DFT results

At the vdW-DF-cx level, a neutral Se-on-Te antisite (site 3 of 6) in Bi4Sb2Se3Te6 [P3m1] (60-atom cell, from the pure elements) (remark: doubtful: it includes the strain energy of another functional's geometry) shows an E_form of -0.12 eV.
At the rev-vdW-DF2 level, the neutral Ge(Al) defect (4-fold site) in rhombohedral Al₄AgLaGe₂ [R3̄m] (relative to the pure elements, supercell of 32 atoms) (remark: doubtful: it includes the strain energy of another functional's geometry) shows an E_form of 0.92 eV.
At the r2SCAN+SOC level, the neutral v(N) defect (next to 3 Hf and 1 Ti) in rhombohedral ordered Hf₀.₅Ti₀.₅N [R3m] (relative to the pure elements, supercell of 28 atoms) (remark: doubtful: it includes the strain energy of another functional's geometry) shows an E_form of 3.89 eV.
According to r2SCAN, a neutral N interstitial in Au4Ag7Sb [C2/m] (36-atom cell, from the pure elements) has an E_form of 2.86 eV.